At the r2SCAN meta-GGA level, Zr4SbN2S (space group P-6m2) shows a bulk modulus B_0 of 164 GPa.